{"formula": "CsHgAlF6", "sg": "P312", "xc": "OFR2", "remark": "doubtful", "mh* (harmonic average over directions) [m_0]": 6.887}
{"formula": "Ta5Cr4", "sg": "I4/mmm", "xc": "PBEsol", "V/N [Å³/atom]": 14.8}
{"formula": "Sc5CuSe6S2", "sg": "R3m", "xc": "HSE06", "computed bandgap energy [eV]": 2.00}
{"formula": "Co5PdGe3", "sg": "Amm2", "xc": "HSE06", "remark": "doubtful", "V/N [Å³/atom]": 13.3}
{"formula": "PdIn2", "sg": "I4/mcm", "xc": "HSE12s", "remark": "doubtful", "density of states within about 0.2 eV of the Fermi energy [states/eV per atom]": 0.330}
{"formula": "C20Cl14N4", "sg": "P-1", "case": "3 GPa", "xc": "r2SCAN", "me* [m_0]": 1.88}
{"formula": "KNaMnH6", "sg": "F-43m", "xc": "N12-SX", "me* [m_0]": 1.77}
{"formula": "Ta2CrGe3C6", "sg": "P3m1", "case": "lattice fixed to that of Ta2TiGe3C6", "xc": "r2SCAN", "polycrystalline shear wave velocity [km/s]": 3.538, "Debye temperature ΘD from the average sound velocity [K]": 498.8}
{"formula": "CaF2", "sg": "Fm-3m", "xc": "GLLB-SC", "me* [m_0]": 0.62}
{"formula": "PdIn", "sg": "Pm-3m", "case": "+2.4% biaxial strain in the (110) plane", "xc": "GAM", "density of states within about 0.2 eV of the Fermi energy [states/eV per atom]": 0.355, "average Fermi velocity [10⁵ m/s]": 10.02, "E_strain [meV per atom]": 12.01, "mean in-plane stress (negative in compression) [GPa]": 4.464}
{"formula": "PdS6Br2", "sg": "P-1", "case": "+0.5% [001] uniaxial strain", "xc": "rev-vdW-DF2", "computed bandgap energy [eV]": 0.94}
{"formula": "LiAlSiGeO6", "sg": "P2", "xc": "PBEsol", "me* [m_0]": 0.52}